Calculated properties

Pb4GeS2Se3 (R-3m, rhombohedral), -1.5% (11-20) biaxial strain, out-of-plane dimension fixed
functional: HSE06
mean nearest-neighbour (NN) spacing: 2.910 Å
minimum first-shell distance around S: 2.935 Å
largest S–ligand distance in the first coordination shell: 2.964 Å

Ge2Bi2Se5, 2D sheet, -0.5% in-plane biaxial strain
functional: HSE06
mean nearest-neighbour (NN) spacing: 2.822 Å
thickness excluding van der Waals radii: 13.54 Å
minimum first-shell distance around Ge: 2.818 Å
largest Ge–ligand distance in the first coordination shell: 2.836 Å

AuCu5 (Pmmn), +1.5% uniaxial strain along [001], other dimensions held
functional: r2SCAN
mean nearest-neighbour (NN) spacing: 2.556 Å
minimum first-shell distance around Au: 2.633 Å
largest Au–ligand distance in the first coordination shell: 2.687 Å

Sn3STe2 (C2/m, monoclinic), constrained to the Ge3STe2 lattice
functional: r2SCAN
mean nearest-neighbour (NN) spacing: 2.927 Å
mean first-shell distance at the Sn site: 2.980 Å

sphalerite ZnTe, +1.12% shear deformation between [110] and [001]
functional: HSE06
mean nearest-neighbour (NN) spacing: 2.656 Å
minimum first-shell distance around Te: 2.656 Å
largest Te–ligand distance in the first coordination shell: 2.666 Å

CdSnSi2O6 (R-3), on the lattice of MgSnSi2O6
functional: r2SCAN+rVV10
mean nearest-neighbour (NN) spacing: 1.844 Å
⟨d⟩ from the Cd site to its 3 NNs: 2.091 Å

HfMn2Cu3 (P4/mmm), on the lattice of HfMn2Zn3
functional: PBEsol
mean nearest-neighbour (NN) spacing: 2.617 Å
mean first-shell distance at the Cu site: 2.794 Å

BaNiPb3 (I4mm, tetragonal), constrained to the BaNiSn3 lattice
functional: r2SCAN
mean nearest-neighbour (NN) spacing: 2.746 Å
mean first-shell distance at the Pb site: 2.582 Å

AsTeCl, 2D sheet
functional: r2SCAN
mean nearest-neighbour (NN) spacing: 2.741 Å
thickness excluding van der Waals radii: 3.139 Å
unit-cell parameter a: 3.907 Å
⟨d⟩ from the As site to its 6 NNs: 2.748 Å

Zr2CoNiSi2 (C2/m, monoclinic), +1.5% axial strain along [100] at fixed cross-section
functional: r2SCAN
mean nearest-neighbour (NN) spacing: 2.474 Å
minimum first-shell distance around Co: 2.325 Å
largest Co–ligand distance in the first coordination shell: 2.544 Å

Pb5Ge4Si7 (Pm), on the lattice of Sn5Ge4Si7
functional: r2SCAN
mean nearest-neighbour (NN) spacing: 2.535 Å
⟨d⟩ from the Pb site to its 4 NNs: 2.876 Å

Li2KICl2 (I-42m, tetragonal), constrained to the Li2TlICl2 lattice
functional: HSE06
mean nearest-neighbour (NN) spacing: 2.633 Å
⟨d⟩ from the K site to its 8 NNs: 3.553 Å

AgRuNi2C (P4/mmm), on the lattice of MgRuNi2C
functional: r2SCAN
mean nearest-neighbour (NN) spacing: 2.078 Å
⟨d⟩ from the Ag site to its 12 NNs: 2.732 Å

Mg4SiGe3P2As6 (P1), +1.5% uniaxial strain along [001], other dimensions held
functional: r2SCAN
mean nearest-neighbour (NN) spacing: 2.413 Å
minimum first-shell distance around As: 2.364 Å
largest As–ligand distance in the first coordination shell: 2.664 Å

Nb2AlC (P63/mmc), on the lattice of Nb2InC
functional: PBEsol
mean nearest-neighbour (NN) spacing: 2.394 Å
⟨d⟩ from the Al site to its 12 NNs: 3.067 Å

Tm3PbB (Pm-3m, cubic), constrained to the Tm3PbC lattice
functional: PBEsol
mean nearest-neighbour (NN) spacing: 2.611 Å
⟨d⟩ from the B site to its 6 NNs: 2.411 Å

MnCO3 (P2/c), spins 120° spiral
functional: PBEsol
mean nearest-neighbour (NN) spacing: 1.461 Å

Ag2AuGaF6 (C2/m)
functional: PBEsol
remark: doubtful
mean nearest-neighbour (NN) spacing: 2.008 Å

Fe2P2O7 (C2/m, monoclinic), +1% axial strain along [010] at fixed cross-section
functional: HSE06
mean nearest-neighbour (NN) spacing: 1.615 Å
minimum first-shell distance around O: 1.517 Å
largest O–ligand distance in the first coordination shell: 1.558 Å

CAuClSe (Cmcm, orthorhombic), -1.5% (010) biaxial strain, out-of-plane dimension fixed
functional: HSE06+D3
mean nearest-neighbour (NN) spacing: 1.856 Å
minimum first-shell distance around Au: 1.883 Å
largest Au–ligand distance in the first coordination shell: 1.883 Å

Sc3Pd2Hg (P4/mmm), on the lattice of Sc3Cu2Hg
functional: r2SCAN
mean nearest-neighbour (NN) spacing: 2.851 Å
⟨d⟩ from the Pd site to its 8 NNs: 2.829 Å

Mo3MnSe8 (R-3m, rhombohedral), constrained to the Cr3MnSe8 lattice
functional: r2SCAN+rVV10
mean nearest-neighbour (NN) spacing: 2.537 Å
⟨d⟩ from the Mo site to its 6 NNs: 2.556 Å

Ca2NCl (R-3m, rhombohedral), +3% shear deformation between [1-100] and [11-20]
functional: PBEsol
mean nearest-neighbour (NN) spacing: 2.522 Å
minimum first-shell distance around Cl: 2.907 Å
largest Cl–ligand distance in the first coordination shell: 2.940 Å

Al3Ni4 (I4/mmm, tetragonal), constrained to the Ti3Ni4 lattice
functional: r2SCAN
mean nearest-neighbour (NN) spacing: 2.480 Å
mean first-shell distance at the Al site: 2.727 Å